First-principles data

## amorphous HfO2 on amorphous SiO2, O atom (bonded to 1 Si at 1.62 Å and 2 Hf at 2.18 to 2.21 Å; 0.6 Å into the amorphous SiO2 from the interface) in a stack
HSE06 ΔSCF results
remark: atoms' shifts narrowly missed their lab check; one small model of the interface; includes this model's interface dipole
O 1s binding energy shift relative to the average inside the amorphous HfO2: 0.80 eV

## tetragonal (P42/nmc) ZrO2 with La on 12.5% of the cation sites and compensating vacancies on 3.12% of the O sites, clamped to the polar phase's (001) plane at +2% biaxial strain, in its own lowest orientation, one quasi-random Zr28La4O62 cell
r2SCAN+rVV10 results
remark: the tetragonal cell is distorted, and is tetragonal only on average
mean BEC of La: 4.24 e
mean BEC of Zr: 5.33 e
mean BEC of O: -2.68 e

## antipolar o-HfO2 (Pbca) with 3.12% Ba cation substitution compensated by 1.56% vacancies on the O sublattice, clamped to the polar phase's (111) plane at 0% biaxial strain, in its own lowest orientation, one quasi-random Hf31BaO63 cell
r2SCAN+rVV10 results
effective coordination number around Ba: 7.3
mean bond length at Ba sites: 2.617 Å
effective coordination number around Hf: 6.7
mean bond length at Hf sites: 2.132 Å
effective coordination number around O: 3.3
mean bond length at O sites: 2.131 Å

## bare MgO(100), surface Mg atom (bonded to 5 O, and to F of the adsorbate; 2.2 Å below the adsorbate-free surface's top heavy atom) beside reacted CF2 (split into CO (with O from the slab, on Mg) and 2 × F (on Mg)), coverage 0.71 per nm²
r2SCAN+rVV10 results
remark: other products may be lower
minimum bond distance r_min(Mg–O): 2.06 Å
longest Mg–O bond length: 2.11 Å
bond length between surface Mg and adsorbate F: 2.06 Å